At the HSE06 level, a silicon self-interstitial (Si_i) in 3C-SiC (space group F-43m) (3C polytype, charge +2, spin 1, about C3v symmetry, nucleus: C with 5 Si at 1.83 to 2.01 Å, 1.83 Å from the atom with the most spin, mean of 3 alike) (remark: the ground state is unsure; the cell is far too small for this state) shows an isotropic ¹³C hyperfine coupling constant of 26.6 MHz, a ¹³C anisotropic hyperfine parameter b (A∥ = a + 2b) of 0.12 MHz, a net unpaired spin inside the atomic Voronoi polyhedron of 0.017 electrons, an atomic s spin population ρs (PAW sphere) of 0.007 electrons and a Np↑ − Np↓ in the atom's PAW sphere of -0.003 electrons.
According to r2SCAN on HSE06 geometries, a lithium substitutional (Li_C) in cubic diamond (C) (charge -1, spin 1, about Cs symmetry, nucleus: C with 3 C at 1.47 to 1.49 Å and 1 Li at 1.68 Å, 2.85 Å from the atom with the most spin) (remark: in a test radical the isotropic part was over 25% off the all-electron value) has an isotropic ¹³C hyperfine coupling constant of 18.3 MHz and a ¹³C anisotropic hyperfine parameter b (A∥ = a + 2b) of 9.22 MHz.